First-principles data

* K2CdSnTe2Se2 (space group Fmm2): hybrid DFT (HSE06) magnetic moment per atom 0.00 Bohr magnetons per atom